Simulation summary

crystal	case	method	remark	result
model native oxide of W: a-WO3, 4.1 OH nm⁻²	reaction MoO2Br2 → MoO2Br* + Br*, 1.46 nm² of surface per supercell	HSE06-D3(BJ)//r2SCAN+rVV10	r2SCAN+rVV10 missed its lab check on barriers; a lower path may exist; a structure isn't fully relaxed; one patch of a glass that a learned potential made; the saddle may be that of another motion	activation barrier (from the adsorbed state) 0.28 eV; transition-state energy (relative to the separated reactants) -0.45 eV
Si(111), with one H on each top Si atom	reaction Si-H* + AlCl3 → Si-AlCl2* + HCl (ligand exchange on a hydrogen-ended surface), 1.15 nm² cell	RPBE//r2SCAN+rVV10	not checked against measurements	activation barrier (from the adsorbed state) 1.61 eV; transition-state energy (relative to the separated reactants) 1.63 eV; reverse barrier (from the adsorbed products) 0.49 eV; overall barrier (largest rise from any state to a later one, desorption included) 1.63 eV
Ge(111) surface with every top-layer Ge atom singly H-terminated	reaction Ge-H* + SiMe3(NMe2) → Ge-SiMe3* + HNMe2 (ligand exchange on a hydrogen-ended surface), slab model with a 1.25 nm² lateral cell	ωB97M-V//r2SCAN+rVV10	not checked against measurements	activation barrier (from the adsorbed state) 1.17 eV; transition-state energy (relative to the separated reactants) 0.70 eV; reverse barrier (from the adsorbed products) 1.12 eV; overall barrier (largest rise from any state to a later one, desorption included) 1.17 eV
bare Cu(111) slab	reaction C2H5* + H2 → C2H6 + H* at a full inhibitor layer of iodoethane (bound by EtI → C2H5* + I*; 2.7 per nm²), 1.48 nm² of surface per supercell	RPBE//r2SCAN+rVV10	r2SCAN+rVV10 missed its lab check on layers' densities and losses	activation barrier (from the adsorbed state) 0.96 eV; transition-state energy (relative to the separated reactants) 0.99 eV; largest barrier from a minimum on the path itself 0.56 eV; reaction energy (from the separated reactants to the adsorbed products) -1.42 eV; reaction energy (from the separated reactants to the separated products) -1.68 eV; desorption energy of the gaseous product -0.25 eV
2×1 reconstruction of the clean Si(001) surface	reaction BH3(g) → BH2* + H* (dissociative adsorption; BH2 goes to the Si atom and H to the P atom) at the two atoms of one dimer (bare Si and bare P), slab model with a 2.36 nm² lateral cell	rev-vdW-DF2//r2SCAN+rVV10	r2SCAN+rVV10 missed its lab check on barriers; a lower path may exist	activation barrier (from the adsorbed state) 0.95 eV; transition-state energy (relative to the separated reactants) -0.66 eV; reverse barrier 0.45 eV
amorphous SiO2 surface bearing 4.1 OH per square nanometre	etch step (*O)3Si(OH) + HF(g) + H2O(g) → (*O)3SiF + H2O(g) + H2O(g) (HF replacing OH, with H2O as the proton's relay), initial first coordination shell of one Si: four O neighbors at 1.59, 1.61, 1.64, 1.65 Å, in-plane cell area 1.45 nm²	RPBE//r2SCAN+rVV10	r2SCAN+rVV10 missed its lab check on barriers; one patch of a glass that a learned potential made; one site of one small amorphous model; the surface is metastable, as it has a lower form	activation barrier (from the adsorbed state) 1.38 eV; transition-state energy (relative to the separated reactants) 0.62 eV; reverse barrier (from an intermediate) 0.83 eV
clean Si(001)-(2×1) with one Ga substituted at the closest like top-layer site that is not bonded to the reaction site	reaction SiH2Cl2(g) → SiHCl2* + H* (dissociative adsorption) at the two atoms of one dimer (bare Si and bare Si), slab model with a 2.36 nm² lateral cell	RPBE//r2SCAN+rVV10	r2SCAN+rVV10 missed its lab check on barriers	activation barrier (from the adsorbed state) 0.21 eV; transition-state energy (relative to the separated reactants) 0.39 eV; reverse barrier 2.05 eV; overall barrier (largest rise from any state to a later one) 0.39 eV
clean (001) surface of GaAs in the c(4×4)β structure	reaction 2 As (top layer) → As2(g) + a dimer vacancy (desorption of a group V dimer) at the two atoms of one dimer (bare As and bare As), middle dimer of the dimer group, 1.28 nm² slab cell	rev-vdW-DF2//r2SCAN+rVV10	not checked against measurements; for the first to leave a perfect terrace; no saddle was found	activation barrier 4.27 eV
H-precovered 4H-SiC(0001) surface with bilayer steps, bare only where the reaction needs open sites	reaction SiH2(g) + CH3* → CH2(SiH3)* (insertion in a surface bond) at a surface C atom at a step's edge, neighbouring C site occupied by H, cell area 2.62 nm²	r2SCAN+rVV10	not checked against measurements	activation barrier (from the adsorbed state) 1.05 eV; reverse barrier 2.73 eV
hydroxylated (001) surface of anatase TiO2 with 4.7 terminal OH per nm²	etch step *Ti + *OH + HCl(g) + H2O(g) → *Ti-Cl + H2O(g) + H2O(g) (HCl turning OH into H2O, with H2O as the proton's relay), periodic surface cell, 1.28 nm² in area	r2SCAN+rVV10	not checked against measurements; a barrierless path may exist; a higher saddle may lie on the way; the saddle covers only a later part of the step	activation barrier (from the start of the path) 0.12 eV; transition-state energy (relative to the separated reactants) -1.14 eV; overall barrier (largest rise from any state to a later one, desorption included) 1.55 eV
pristine TiN(100)	reaction [C5H7O2]* + Ru(EtCp)(dmpd) → dmpd* + [C5H7O2]Ru(EtCp)* (Ru(EtCp)(dmpd) = (2,4-dimethylpentadienyl)(ethylcyclopentadienyl)ruthenium) at a full inhibitor layer of acetylacetone (enol) (bound by Hacac → C5H7O2* + ½ H2; 3.4 per nm²), less one molecule per cell,, 1.78 nm² of surface per supercell	rev-vdW-DF2//r2SCAN+rVV10	not checked against measurements; a structure isn't fully relaxed; from a constrained structure, not a true saddle; its electronic state is in doubt	activation barrier (from the adsorbed state) 5.49 eV
bare W(110) slab	reaction Hf(OiPr)4 → Hf(OiPr)3* + OiPr* (Hf(OiPr)4 = tetraisopropoxohafnium) at a full inhibitor layer of butanethiol (bound by BuSH → C4H9* + S* + ½ H2; 2.7 per nm²), 1.48 nm² of surface per supercell	optB88-vdW//r2SCAN+rVV10	not checked against measurements; an unconfirmed saddle; its electronic state is in doubt; the inhibitors move aside, over an unknown barrier	activation barrier (from the adsorbed state) 0.99 eV
a-HfO2 slab with 6.7 surface OH per nm²	reaction O-H* + Ru(dmbd)(CO)3 → O-Ru(CO)3(dmbd·H)* (Ru(dmbd)(CO)3 = tricarbonyl(2,3-dimethylbutadiene)ruthenium), 1.19 nm² of surface per supercell	optB88-vdW//r2SCAN+rVV10	r2SCAN+rVV10 missed its lab check on barriers; a lower path may exist; one patch of a glass that a learned potential made	activation barrier (from the adsorbed state) 1.82 eV; transition-state energy (relative to the separated reactants) 0.63 eV
amorphous InGaZnO4 with an areal OH density of 6.9 groups/nm²	reaction O-W(NtBu)2(NMe2)* + H2O → O-W(NtBu)2(OH)* + HNMe2 (co-reactant's ligand exchange; following O-H* + W(NtBu)2(NMe2)2 → O-W(NtBu)2(NMe2)* + HNMe2; the grafted W is bonded to one O and one OH of the surface), slab model with a 1.16 nm² lateral cell	r2SCAN+rVV10	this method missed its lab check on barriers; a higher saddle may lie on the way; one patch of a glass that a learned potential made	activation barrier (from the adsorbed state) 1.12 eV; transition-state energy (relative to the separated reactants) 0.12 eV; reverse barrier (from the adsorbed products) 0.67 eV
bare β-Ga2O3(010)	ligand transfer O* + SO2Cl2 → O-SO2Cl* + Cl*, which hands Cl to a top Ga atom (originally bonded to 3 O), 1.37 nm² cell	rev-vdW-DF2//r2SCAN+rVV10	not checked against measurements; the surface is metastable, as it has a lower form	activation barrier (from the adsorbed state) 0.33 eV; transition-state energy (relative to the separated reactants) -0.44 eV; reverse barrier 2.77 eV; overall barrier (largest rise from any state to a later one) 0.33 eV
a-Al2O3 slab with 7.2 surface OH per nm²	reaction SiMe2(nOct)(NMe2) → SiMe2(nOct)* + NMe2* (SiMe2(nOct)(NMe2) = (dimethylamino)dimethyl(octyl)silane), 2.22 nm² of surface per supercell	optB88-vdW//r2SCAN+rVV10	r2SCAN+rVV10 missed its lab check on barriers; a lower path may exist; crowded by its periodic images; one patch of a glass that a learned potential made; the slab has a lower form	activation barrier (from the adsorbed state) 2.03 eV